First-principles data

When the initial uptake of bis(acetylacetonato)dicarbonylruthenium with no inhibitor on H-Si(100) (2×1, singly terminated dimer atoms) relative to a-SiO<sub>2</sub> at a surface OH coverage of 4.1 nm⁻² (gas-phase precursor at a pressure of 10 Pa) is calculated with transition-state theory on HSE06-D3(BJ)//r²SCAN+rVV10 (no better than guessing on published processes) (remark: r2SCAN+rVV10 missed its lab check on sticking probabilities; first steps on ideal surfaces, not a film's selectivity; one patch of a glass that a learned potential made; the slab has a lower form; this approach missed its lab check on selectivity; uptake on H-terminated Si may be too low; uptake on SiO2 is rough), the decadic logarithm of the rate of uptake on H-terminated Si normalised to that on SiO<sub>2</sub> (250 °C) is -4.7 and the decadic logarithm of the rate of uptake on H-terminated Si normalised to that on SiO<sub>2</sub> (350 °C) is -4.5.
We ran r²SCAN+rVV10 on (cyclopentadienyl)tris(dimethylamido)hafnium adsorbed on a full inhibitor layer of octylphosphonic acid (bound by OctPO3H2 → PC8H18O3* + ½ H2; 5.4 per nm²) on bare Cu(111) surface (simulation cell cross-section 1.48 nm²) (remark: not checked against measurements) and found that its E<sub>ads</sub> of the molecule (negative = bound) is -0.57 eV.
When tetrakis(dimethylamido)hafnium adsorbed on H-capped germanium (100)-(2×1) surface, one H on each atom of the dimers (simulation cell cross-section 1.28 nm²) is calculated with optB88-vdW//r²SCAN+rVV10 (remark: not checked against measurements), the E<sub>ads</sub> of the molecule (negative = bound) is -0.85 eV.
We ran transition-state theory on optB88-vdW//r²SCAN+rVV10 on the reaction MoOF3* + H2 → MoHF3(OH)* on amorphous Al<sub>2</sub>O<sub>3</sub> with 7.2 OH per nm², carrying the product of O-H* + MoOF<sub>4</sub> → O-MoOF<sub>3</sub>* + HF (in-plane cell area 1.11 nm², pressure of the gas 10 Pa) (remark: not checked against measurements; a lower path may exist; one patch of a glass that a learned potential made; the slab has a lower form; with estimated vibrations) and found that its log10 of the rate constant from the adsorbed state in s⁻¹ at 250 °C is -10.2.
When the reaction MoOCl4 → MoOCl4* (in which the surface's O-H bond parts) on a-HfO<sub>2</sub> with an OH site density of 6.7 sites/nm² (in-plane cell area 1.19 nm², pressure of the gas 10 Pa) is calculated with transition-state theory on r²SCAN+rVV10 (remark: this method missed its lab check on sticking probabilities; a structure isn't fully relaxed; includes a rearrangement of the surface; its electronic state is in doubt; one patch of a glass that a learned potential made; other bonds change too; with estimated vibrations), the log₁₀ of the net reaction rate per surface site (s⁻¹) at 150 °C, side reactions ignored is -10.4, the log₁₀ of the net reaction rate per surface site (s⁻¹) at 250 °C, side reactions ignored is -6.1, the log₁₀ of the net reaction rate per surface site (s⁻¹) at 350 °C, side reactions ignored is -3.2 and the log₁₀ of the net reaction rate per surface site (s⁻¹) at 450 °C, side reactions ignored is -1.1.
When the reaction N-H* + Hf(NEtMe)4 → N-Hf(NEtMe)3* + HNEtMe (Hf(NEtMe)4 = tetrakis(ethylmethylamido)hafnium) on alpha-cristobalite SiO<sub>2</sub>(101) with 4.9 surface NH<sub>2</sub> sites/nm² (simulation cell cross-section 1.63 nm²) is calculated with r²SCAN+rVV10 (remark: the slab has a lower form; the surface is metastable, as it has a lower form), the d<sub>TS</sub>(H–N) of the bond formed in the reaction is 1.35 Å, the d<sub>TS</sub>(Hf–N) of the bond formed in the reaction is 2.43 Å, the N–H separation at the saddle point for the bond that breaks is 1.27 Å, the Hf–N separation at the saddle point for the bond that breaks is 2.26 Å, the lower limit of the transition-state imaginary frequency is 1160 cm^-1 and the ΔZPE‡ relative to the separated reactants is -0.01 eV.
When an inhibitor layer of benzoic acid (bound by PhCOOH → C7H5O2* + ½ H2) on bare (100) face of TiN (simulation cell cross-section 1.78 nm²) is calculated with r²SCAN+rVV10 (remark: this method missed its lab check on layers' densities and losses; its electronic state is in doubt), the reaction energy per molecule for raising the grafting density from 0 to 0.6 nm⁻² is -2.67 eV.
When the reaction Ru(EtCp)(dmpd) → Ru(dmpd)* + EtCp* (Ru(EtCp)(dmpd) = (2,4-dimethylpentadienyl)(ethylcyclopentadienyl)ruthenium) on bare Mo(110) surface (in-plane cell area 1.12 nm², pressure of the gas 10 Pa) is calculated with transition-state theory on optB88-vdW//r²SCAN+rVV10 (remark: r2SCAN+rVV10 missed its lab check on sticking probabilities; a higher saddle may lie on the way; crowded by its periodic images; the adsorbed molecule has a nearly broken bond; with estimated vibrations), the log₁₀ of the net reaction rate per surface site (s⁻¹) at 150 °C, side reactions ignored is -12.5, the log₁₀ of the net reaction rate per surface site (s⁻¹) at 250 °C, side reactions ignored is -7.7, the log₁₀ of the net reaction rate per surface site (s⁻¹) at 350 °C, side reactions ignored is -4.4 and the log₁₀ of the net reaction rate per surface site (s⁻¹) at 450 °C, side reactions ignored is -2.0.